{"compound": "Ge1 Si3", "space_group": "Pmm2", "system": "at 2 GPa", "method": "PBEsol", "first-shell Si bond distance (max.) [Å]": 2.382, "volume change [%]": -2.144}
{"compound": "Sn3GeSi2N8", "space_group": "Imm2", "method": "PBEsol", "first-shell Si bond distance (max.) [Å]": 2.039}
{"compound": "Ge1 O6 Si2", "space_group": "C222", "method": "PBE", "first-shell Si bond distance (max.) [Å]": 1.637}
{"compound": "WMo2Si6 (tungsten molybdenum silicide)", "space_group": "C222", "method": "PBEsol", "first-shell Si bond distance (max.) [Å]": 2.671}
{"compound": "C54 TiSi2", "space_group": "Fddd", "system": "+3% uniaxial strain along [001]", "method": "PBE", "first-shell Si bond distance (max.) [Å]": 2.795, "average transverse strain [%]": -0.421}
{"compound": "HfTiSi2 (hafnium titanium silicide)", "space_group": "P21/m", "system": "+1% biaxial strain in the (100) plane", "method": "PBE", "first-shell Si bond distance (max.) [Å]": 2.854, "lattice strain perpendicular to the (100) planes [%]": -0.522}
{"compound": "PdNiGeSi", "space_group": "Pmn21", "method": "PBE", "first-shell Si bond distance (max.) [Å]": 2.827}
{"compound": "Ti3MoSi8 (titanium molybdenum silicide)", "space_group": "C222", "system": "+1% biaxial strain in the (001) plane", "method": "PBEsol", "first-shell Si bond distance (max.) [Å]": 3.205, "lattice strain perpendicular to the (001) planes [%]": -0.328}
{"compound": "Ge2 Hf1 N8 Si3", "space_group": "C2", "system": "-3% biaxial strain in the (001) plane", "method": "r²SCAN", "first-shell Si bond distance (max.) [Å]": 1.792, "lattice strain perpendicular to the (001) planes [%]": 1.468}
{"compound": "Ge1 Si1 Sn2", "space_group": "Pmm2", "system": "-1% biaxial strain in the (001) plane", "method": "LDA", "first-shell Si bond distance (max.) [Å]": 2.570, "lattice strain perpendicular to the (001) planes [%]": 0.908}
{"compound": "Ge1 Pd2 Si1", "space_group": "Pmn21", "system": "-0.75% uniaxial strain along [001]", "method": "PBEsol", "first-shell Si bond distance (max.) [Å]": 2.868, "average transverse strain [%]": 0.322}
{"compound": "orthorhombic tridymite (silica)", "space_group": "C2221", "system": "-2.4% uniaxial strain along [100]", "method": "PBE", "first-shell Si bond distance (max.) [Å]": 1.627}
{"compound": "Co1 Ge4 Ni7 Si4", "space_group": "Pm", "system": "-2% biaxial strain in the (010) plane", "method": "r²SCAN", "first-shell Si bond distance (max.) [Å]": 2.740, "lattice strain perpendicular to the (010) planes [%]": 2.480}
{"compound": "Ge3 O8 Si1", "space_group": "C2/m", "system": "-1.6% uniaxial strain along [100]", "method": "PBEsol", "first-shell Si bond distance (max.) [Å]": 1.825, "average transverse strain [%]": 0.508}
{"compound": "PtPdNi2Si4", "space_group": "Pm", "system": "+2.25% uniaxial strain along [010]", "method": "PBEsol", "first-shell Si bond distance (max.) [Å]": 2.761, "average transverse strain [%]": -0.845}
{"compound": "Ti2PtPdSi2", "space_group": "Pmn21", "system": "+2% biaxial strain in the (100) plane", "method": "r²SCAN", "first-shell Si bond distance (max.) [Å]": 2.775, "lattice strain perpendicular to the (100) planes [%]": -1.921}
{"compound": "Ge6 Pb1 Si1", "space_group": "Amm2", "system": "+0.8% uniaxial strain along [010]", "method": "PBE", "first-shell Si bond distance (max.) [Å]": 2.536, "average transverse strain [%]": -0.184}
{"compound": "Ge1 Si3 Ta1 Ti1", "space_group": "C2", "system": "-3.6% biaxial strain in the (100) plane", "method": "PBE", "first-shell Si bond distance (max.) [Å]": 3.306, "lattice strain perpendicular to the (100) planes [%]": 1.700}
{"compound": "O6 Si2 Ti1", "space_group": "C222", "method": "PBE", "first-shell Si bond distance (max.) [Å]": 1.634}
{"compound": "Ti5V3Si8 (titanium vanadium silicide)", "space_group": "Cmmm", "method": "r²SCAN", "first-shell Si bond distance (max.) [Å]": 2.882}
{"compound": "Ge3 N8 Si1 Sn2", "space_group": "C2", "system": "+3.6% biaxial strain in the (001) plane", "method": "PBE", "first-shell Si bond distance (max.) [Å]": 1.802, "lattice strain perpendicular to the (001) planes [%]": -2.252}
{"compound": "Ge1 N8 Si5", "space_group": "Pm", "system": "-1% biaxial strain in the (001) plane", "method": "PBEsol", "first-shell Si bond distance (max.) [Å]": 1.756, "lattice strain perpendicular to the (001) planes [%]": 0.747}
{"compound": "W2MoSi6", "space_group": "C222", "system": "-3.6% biaxial strain in the (010) plane", "method": "LDA", "first-shell Si bond distance (max.) [Å]": 2.741, "lattice strain perpendicular to the (010) planes [%]": 2.367}
{"compound": "RuNiSi2 (ruthenium nickel silicide)", "space_group": "P21", "system": "+1.6% biaxial strain in the (100) plane", "method": "LDA", "first-shell Si bond distance (max.) [Å]": 2.949, "lattice strain perpendicular to the (100) planes [%]": -1.431}